{"compound": "trigonal Be35MoO36", "space_group": "No. 156", "method": "DFT-r2SCAN", "bulk modulus B0 [GPa]": 220}
{"compound": "cubic strontium titanate", "method": "r2SCAN+U", "bulk modulus B0 [GPa]": 189, "lab value": "bulk modulus = 174.1 GPa (perovskite, cubic, 298 K, adiabatic, from single-crystal elastic constants, ultrasonic pulse)"}
{"compound": "K2CeMnO4", "space_group": "P2/m", "method": "r2SCAN+U", "bulk modulus B0 [GPa]": 84}
{"compound": "tetragonal Ni6InTe2", "space_group": "No. 107", "method": "r2SCAN+rVV10", "bulk modulus B0 [GPa]": 126}
{"compound": "monoclinic KYSiS4", "space_group": "No. 4", "method": "DFT-r2SCAN", "bulk modulus B0 [GPa]": 27}
{"compound": "1T-cobalt ditelluride", "method": "r2SCAN+rVV10", "bulk modulus B0 [GPa]": 54}
{"compound": "monoclinic Cu2TiTe3", "space_group": "No. 12", "method": "r2SCAN+rVV10", "bulk modulus B0 [GPa]": 51}
{"compound": "orthorhombic LaAg5Cd7", "space_group": "No. 44", "method": "DFT-r2SCAN", "bulk modulus B0 [GPa]": 74}
{"compound": "orthorhombic RbPbPS4", "space_group": "No. 19", "method": "DFT-r2SCAN", "bulk modulus B0 [GPa]": 17}
{"compound": "AgGa5Se4S4", "space_group": "P-42m", "method": "DFT-r2SCAN", "bulk modulus B0 [GPa]": 42}
{"compound": "Ta8Sn", "space_group": "R-3", "method": "DFT-r2SCAN", "bulk modulus B0 [GPa]": 188}
{"compound": "orthorhombic CdSiN2", "space_group": "No. 26", "method": "DFT-r2SCAN", "bulk modulus B0 [GPa]": 187}
{"compound": "rhombohedral Ni2CuSi4", "space_group": "No. 166", "method": "DFT-r2SCAN", "bulk modulus B0 [GPa]": 152}
{"compound": "hexagonal Rh2Zn3Sn2", "space_group": "No. 194", "method": "DFT-r2SCAN", "bulk modulus B0 [GPa]": 119}
{"compound": "rhombohedral Na2TiTeO6", "space_group": "No. 146", "method": "DFT-r2SCAN", "bulk modulus B0 [GPa]": 88}
{"compound": "trigonal Y2HfN3", "space_group": "No. 164", "method": "DFT-r2SCAN", "bulk modulus B0 [GPa]": 204}
{"compound": "cubic terbium dodecaboride (TbB12)", "space_group": "No. 225", "method": "DFT-r2SCAN", "bulk modulus B0 [GPa]": 225}
{"compound": "triclinic Mg8Hg3RuS12", "space_group": "No. 1", "method": "DFT-r2SCAN", "bulk modulus B0 [GPa]": 60}
{"compound": "orthorhombic Rb2RuONI5", "space_group": "No. 62", "method": "r2SCAN+rVV10", "bulk modulus B0 [GPa]": 14}
{"compound": "orthorhombic Li4Sr3P4", "space_group": "No. 71", "method": "DFT-r2SCAN", "bulk modulus B0 [GPa]": 49}
{"compound": "triclinic Zr7GeO16", "space_group": "No. 1", "method": "DFT-r2SCAN", "bulk modulus B0 [GPa]": 193}
{"compound": "monoclinic YPd2In2", "space_group": "No. 11", "method": "DFT-r2SCAN", "bulk modulus B0 [GPa]": 97}
{"compound": "tetragonal Mg7WBe8Si16P32", "space_group": "No. 82", "method": "DFT-r2SCAN", "bulk modulus B0 [GPa]": 89}
{"compound": "monoclinic lithium beryllium silicate (Li2BeSiO4)", "space_group": "No. 7", "method": "DFT-r2SCAN", "bulk modulus B0 [GPa]": 116}